Simulation summary

r²SCAN gives monoclinic CoCr2NaO8 (C2/m, #12) a magnetic moment of 0.0 μ_B/atom. r²SCAN gives tetragonal AlCo4Fe2Nb (P4/mmm, #123) a magnetic moment of 1.4 μ_B/atom.